First-principles data

At the DFT (r2SCAN) level, Ba2PtAu3In4 in P-4m2 shows a CIE 1976 lightness of 85, a color coordinate a* of -1, a CIELAB b* (+ yellow, − blue) of 11 and a chroma C* of 11.

According to r2SCAN+rVV10, EuCaH2I2 in P4mm, no. 99 has a μ_0M_s of 0.56 T.

At the DFT (r2SCAN) level, IrNi2Sr in R-3m, no. 166 shows a bulk modulus of 95 GPa.

At the DFT (r2SCAN) level, Rh4La2Ge3Si in P-4m2, no. 115 shows an ε2 at 0.5 eV excluding the intraband (Drude) term of 58, an ε2 at 0.75 eV excluding the intraband (Drude) term of 52, an ε2 at 1 eV excluding the intraband (Drude) term of 43, an ε2 at 1.25 eV excluding the intraband (Drude) term of 26, an ε2 at 1.5 eV excluding the intraband (Drude) term of 16 and an ε2 at 2 eV excluding the intraband (Drude) term of 13.

According to hybrid DFT (HSE06), Sr2Sb2O5 in Pnma, no. 62 has a calculated min. direct gap of 3.22 eV, a calculated energy gap including spin-orbit interaction of 3.09 eV and a calculated SOC-corrected minimum direct gap of 3.23 eV.

According to r2SCAN + spin-orbit coupling, PdSe8Cl2 in Pbca, no. 61 has a r²SCAN energy gap with spin-orbit interaction of 1.49 eV.

According to r2SCAN+rVV10 shifted to the HSE06 gap, C2H8AsNO6 in P21/c has an index of refraction at 589 nm along a principal axis tilted 43° from a of 1.58, a nb(589 nm) of 1.61 and a refractive index n for 589 nm light polarised at 41° to the c axis of 1.63.

Measurements on BaSn(PO4)2 (C2/m) find a density of 4.369 g/cm³ (single crystal, 298 K, X-ray density, single-crystal X-ray diffraction). At the DFT (r2SCAN) level, BaSn(PO4)2 in P-3 shows a shear modulus of 41.0 GPa, an E-modulus of 98.1 GPa, a Poisson's ratio (μ) of 0.20, a crystal density of 4.51 g/cc, a bulk modulus under hydrostatic loading of 53.6 GPa and a universal anisotropic index of 0.36.

At the r2SCAN+rVV10 level, Zr2PSe2 in R-3m, no. 166 shows a mean Zr Bader volume of 13.4 Å3, a mean P Bader volume of 23.8 Å3 and a mean Se Bader volume of 30.7 Å3.

At the DFT (r2SCAN) level, IrMoTa2 in P4/mmm, no. 123 shows a DOS(EF) of 0.52 per eV per atom.

According to DFT (r2SCAN), Zn2PtMn in Fm-3m, no. 225 has an ε2 at 3 eV excluding the intraband (Drude) term of 8.2 and an ε2 at 5 eV excluding the intraband (Drude) term of 7.0.

At the r2SCAN shifted to the HSE06 gap level, YSc3(BO3)4 in R32 shows an ordinary refractive index at 589 nm of 1.82 and a n (E ∥ c, λ = 589 nm) of 1.77.